Q: What does TASK give for Zr-site Al near the a-ZrO2/a-Al2O3 interface (site in the amorphous ZrO2 film, 2.7 Å off interface 1, CN = 8 (O)) (remark: one site in one model; includes a wider rearrangement of the stack; involves a charge at which the stack's own anions bond to each other; not converged with the cell's size; the same calculation in HSE06 missed its lab check)?
A: The thermodynamic charge-state transition energy (+1/-1) measured from the valence band top of amorphous ZrO2 is 0.62 eV.